DFT results

revTPSS run on InGeSb in P3m1 finished: near-Fermi-level density of states (DOS, window half-width ≈ 0.4 eV) = 0.362 states/eV per atom